Task: estimate the r²SCAN result for Ba2Mg2As2O (space group C2/m).
Answer: mean phonon frequency ⟨ω⟩ for Ba atoms 81 cm-1, mean phonon frequency ⟨ω⟩ for Mg atoms 279 cm-1, mean phonon frequency ⟨ω⟩ for As atoms 139 cm-1 and mean phonon frequency ⟨ω⟩ for O atoms 299 cm-1

Q: What does r²SCAN give for the strontium copper oxide Sr<sub>4</sub>Cu<sub>2</sub>O<sub>7</sub> (space group P2<sub>1</sub>/c)?
A: The mean phonon frequency ⟨ω⟩ for Sr atoms is 145 cm-1, the mean phonon frequency ⟨ω⟩ for Cu atoms is 271 cm-1 and the mean phonon frequency ⟨ω⟩ for O atoms is 371 cm-1.

Q: What does r²SCAN give for Cr<sub>2</sub>Ag<sub>2</sub>SbS<sub>6</sub> (space group C2/m)?
A: The mean phonon frequency ⟨ω⟩ for Ag atoms is 80 cm-1, the mean phonon frequency ⟨ω⟩ for Cr atoms is 239 cm-1, the mean phonon frequency ⟨ω⟩ for Sb atoms is 132 cm-1 and the mean phonon frequency ⟨ω⟩ for S atoms is 261 cm-1.

Q: What does r²SCAN+rVV10 give for Ge<sub>2</sub>SbS<sub>3</sub> (space group P2<sub>1</sub>/m)?
A: The mean phonon frequency ⟨ω⟩ for Ge atoms is 140 cm-1, the mean phonon frequency ⟨ω⟩ for Sb atoms is 106 cm-1 and the mean phonon frequency ⟨ω⟩ for S atoms is 222 cm-1.

Task: estimate the r²SCAN result for Zr<sub>3</sub>GeO<sub>8</sub> (space group I-42m).
Answer: mean phonon frequency ⟨ω⟩ for Zr atoms 224 cm-1, mean phonon frequency ⟨ω⟩ for Ge atoms 293 cm-1 and mean phonon frequency ⟨ω⟩ for O atoms 468 cm-1

Task: estimate the r²SCAN result for G-phase Ni<sub>16</sub>Zr<sub>6</sub>Ge<sub>7</sub>.
Answer: mean phonon frequency ⟨ω⟩ for Zr atoms 163 cm-1, mean phonon frequency ⟨ω⟩ for Ni atoms 190 cm-1 and mean phonon frequency ⟨ω⟩ for Ge atoms 198 cm-1

Task: estimate the r²SCAN+U result for the magnesium cobalt tin oxide MgCoSnO<sub>4</sub> (space group Imma).
Answer: mean phonon frequency ⟨ω⟩ for Mg atoms 329 cm-1, mean phonon frequency ⟨ω⟩ for Co atoms 214 cm-1, mean phonon frequency ⟨ω⟩ for Sn atoms 213 cm-1 and mean phonon frequency ⟨ω⟩ for O atoms 448 cm-1

Task: estimate the r²SCAN result for Ni3Sn-type Rh<sub>3</sub>Mo.
Answer: mean phonon frequency ⟨ω⟩ for Mo atoms 183 cm-1 and mean phonon frequency ⟨ω⟩ for Rh atoms 180 cm-1

Task: estimate the r²SCAN result for the lanthanum niobium oxide La<sub>5</sub>Nb<sub>2</sub>O<sub>12</sub> (space group C2/m).
Answer: mean phonon frequency ⟨ω⟩ for La atoms 139 cm-1, mean phonon frequency ⟨ω⟩ for Nb atoms 231 cm-1 and mean phonon frequency ⟨ω⟩ for O atoms 375 cm-1

Q: What does r²SCAN+U give for the barium iron scandium oxide Ba<sub>2</sub>FeScO<sub>6</sub> (space group Fm-3m)?
A: The mean phonon frequency ⟨ω⟩ for Ba atoms is 122 cm-1, the mean phonon frequency ⟨ω⟩ for Fe atoms is 321 cm-1, the mean phonon frequency ⟨ω⟩ for Sc atoms is 248 cm-1 and the mean phonon frequency ⟨ω⟩ for O atoms is 372 cm-1.

Q: What does r²SCAN give for the gadolinium copper oxide GdCuO<sub>3</sub> (space group Pnma)?
A: The mean phonon frequency ⟨ω⟩ for Gd atoms is 133 cm-1, the mean phonon frequency ⟨ω⟩ for Cu atoms is 269 cm-1 and the mean phonon frequency ⟨ω⟩ for O atoms is 419 cm-1.

Task: estimate the r²SCAN result for GeV<sub>4</sub>Se<sub>4</sub>S<sub>4</sub> (space group F-43m).
Answer: mean phonon frequency ⟨ω⟩ for Ge atoms 197 cm-1, mean phonon frequency ⟨ω⟩ for V atoms 224 cm-1, mean phonon frequency ⟨ω⟩ for Se atoms 156 cm-1 and mean phonon frequency ⟨ω⟩ for S atoms 266 cm-1

Q: What does r²SCAN+rVV10 give for C<sub>4</sub>H<sub>4</sub>ON<sub>2</sub>S (space group P-1)?
A: The mean phonon frequency ⟨ω⟩ for C atoms is 884 cm-1, the mean phonon frequency ⟨ω⟩ for H atoms is 1693 cm-1, the mean phonon frequency ⟨ω⟩ for O atoms is 484 cm-1, the mean phonon frequency ⟨ω⟩ for N atoms is 763 cm-1 and the mean phonon frequency ⟨ω⟩ for S atoms is 246 cm-1.

Q: What does r²SCAN give for BaAu<sub>2</sub>S<sub>4</sub>O<sub>16</sub> (space group C2/m)?
A: The mean phonon frequency ⟨ω⟩ for Ba atoms is 96 cm-1, the mean phonon frequency ⟨ω⟩ for Au atoms is 146 cm-1, the mean phonon frequency ⟨ω⟩ for S atoms is 664 cm-1 and the mean phonon frequency ⟨ω⟩ for O atoms is 518 cm-1.

Task: estimate the r²SCAN result for K2Cu3P4O12F4 (space group P21/c).
Answer: mean phonon frequency ⟨ω⟩ for K atoms 119 cm-1, mean phonon frequency ⟨ω⟩ for Cu atoms 186 cm-1, mean phonon frequency ⟨ω⟩ for P atoms 634 cm-1, mean phonon frequency ⟨ω⟩ for O atoms 512 cm-1 and mean phonon frequency ⟨ω⟩ for F atoms 358 cm-1

Q: What does r²SCAN give for the silver copper fluoride AgCu<sub>4</sub>F<sub>7</sub> (space group Imm2)?
A: The mean phonon frequency ⟨ω⟩ for Ag atoms is 63 cm-1, the mean phonon frequency ⟨ω⟩ for Cu atoms is 187 cm-1 and the mean phonon frequency ⟨ω⟩ for F atoms is 269 cm-1.

Task: estimate the r²SCAN result for the copper titanium molybdenum selenide Cu<sub>6</sub>TiMoSe<sub>8</sub> (space group P-42m).
Answer: mean vibrational frequency 165 cm-1, Debye temperature Θ<sub>D</sub> based on the mean phonon frequency ⟨ω⟩ 316 K, width of the largest phonon bandgap 61 cm-1, energy of zero-point lattice vibrations 30.6 meV/atom and mass-specific isochoric heat capacity at 298 K 0.324 kJ/(kg K)

Q: What does r²SCAN+rVV10 give for YbOBr (space group P4/nmm)?
A: The mean phonon frequency ⟨ω⟩ for Yb atoms is 127 cm-1, the mean phonon frequency ⟨ω⟩ for O atoms is 456 cm-1 and the mean phonon frequency ⟨ω⟩ for Br atoms is 100 cm-1.

Task: estimate the r²SCAN+rVV10 result for Sb<sub>2</sub>S<sub>3</sub> (space group C2/m).
Answer: mean phonon frequency ⟨ω⟩ for Sb atoms 107 cm-1 and mean phonon frequency ⟨ω⟩ for S atoms 215 cm-1

Task: estimate the r²SCAN result for Sr<sub>2</sub>BN<sub>2</sub>F (space group Pnma).
Answer: mean phonon frequency ⟨ω⟩ for Sr atoms 135 cm-1, mean phonon frequency ⟨ω⟩ for B atoms 783 cm-1, mean phonon frequency ⟨ω⟩ for N atoms 486 cm-1 and mean phonon frequency ⟨ω⟩ for F atoms 242 cm-1

Q: What does r²SCAN give for the calcium zinc titanium oxide CaZn<sub>2</sub>Ti<sub>2</sub>O<sub>7</sub> (space group Imm2)?
A: The mean phonon frequency ⟨ω⟩ for Ca atoms is 200 cm-1, the mean phonon frequency ⟨ω⟩ for Zn atoms is 174 cm-1, the mean phonon frequency ⟨ω⟩ for Ti atoms is 352 cm-1 and the mean phonon frequency ⟨ω⟩ for O atoms is 430 cm-1.

Task: estimate the r²SCAN+rVV10 result for Tl2CdGeTe4 (space group I-42m).
Answer: mean phonon frequency ⟨ω⟩ for Tl atoms 38 cm-1, mean phonon frequency ⟨ω⟩ for Cd atoms 90 cm-1, mean phonon frequency ⟨ω⟩ for Ge atoms 175 cm-1 and mean phonon frequency ⟨ω⟩ for Te atoms 91 cm-1

Q: What does r²SCAN+U give for the magnesium iron tin oxide MgFeSn<sub>2</sub>O<sub>6</sub> (space group P1)?
A: The mean phonon frequency ⟨ω⟩ for Mg atoms is 304 cm-1, the mean phonon frequency ⟨ω⟩ for Fe atoms is 196 cm-1, the mean phonon frequency ⟨ω⟩ for Sn atoms is 212 cm-1 and the mean phonon frequency ⟨ω⟩ for O atoms is 449 cm-1.

Q: What does r²SCAN+U give for orthorhombic Ni<sub>3</sub>As<sub>2</sub>O<sub>8</sub>?
A: The mean phonon frequency ⟨ω⟩ for Ni atoms is 225 cm-1, the mean phonon frequency ⟨ω⟩ for As atoms is 329 cm-1 and the mean phonon frequency ⟨ω⟩ for O atoms is 484 cm-1.

Q: What does r²SCAN+rVV10 give for hexagonal LiI?
A: The mean phonon frequency ⟨ω⟩ for Li atoms is 278 cm-1 and the mean phonon frequency ⟨ω⟩ for I atoms is 59 cm-1.

Task: estimate the r²SCAN result for the barium gallium oxide BaGa<sub>2</sub>O<sub>4</sub> (space group Cmc2<sub>1</sub>).
Answer: mean phonon frequency ⟨ω⟩ for Ba atoms 99 cm-1, mean phonon frequency ⟨ω⟩ for Ga atoms 255 cm-1 and mean phonon frequency ⟨ω⟩ for O atoms 431 cm-1

Task: estimate the r²SCAN result for GeO2 (space group Ama2).
Answer: mean phonon frequency ⟨ω⟩ for Ge atoms 301 cm-1 and mean phonon frequency ⟨ω⟩ for O atoms 490 cm-1

Task: estimate the r²SCAN result for SrAg2Ge2 (space group I4/mmm).
Answer: mean phonon frequency ⟨ω⟩ for Sr atoms 108 cm-1, mean phonon frequency ⟨ω⟩ for Ag atoms 89 cm-1 and mean phonon frequency ⟨ω⟩ for Ge atoms 147 cm-1

Task: estimate the r²SCAN result for SrK<sub>2</sub>P<sub>4</sub>O<sub>12</sub> (space group I-4).
Answer: mean phonon frequency ⟨ω⟩ for K atoms 111 cm-1, mean phonon frequency ⟨ω⟩ for Sr atoms 142 cm-1, mean phonon frequency ⟨ω⟩ for P atoms 633 cm-1 and mean phonon frequency ⟨ω⟩ for O atoms 518 cm-1

Task: estimate the r²SCAN+U result for the barium cobalt rhenium oxide Ba<sub>4</sub>CoRe<sub>2</sub>O<sub>12</sub> (space group R-3m).
Answer: mean phonon frequency ⟨ω⟩ for Ba atoms 104 cm-1, mean phonon frequency ⟨ω⟩ for Co atoms 188 cm-1, mean phonon frequency ⟨ω⟩ for Re atoms 201 cm-1 and mean phonon frequency ⟨ω⟩ for O atoms 416 cm-1

Q: What does r²SCAN give for full-Heusler SnZrRu<sub>2</sub>?
A: The mean phonon frequency ⟨ω⟩ for Ru atoms is 177 cm-1, the mean phonon frequency ⟨ω⟩ for Zr atoms is 193 cm-1 and the mean phonon frequency ⟨ω⟩ for Sn atoms is 159 cm-1.

Task: estimate the r²SCAN+rVV10 result for the neodymium selenide NdSe<sub>2</sub> (space group P2<sub>1</sub>/c).
Answer: mean vibrational frequency 128 cm-1, Debye temperature Θ<sub>D</sub> based on the mean phonon frequency ⟨ω⟩ 246 K, width of the largest phonon bandgap 0 cm-1, energy of zero-point lattice vibrations 23.8 meV/atom and mass-specific isochoric heat capacity at 298 K 0.239 kJ/(kg K)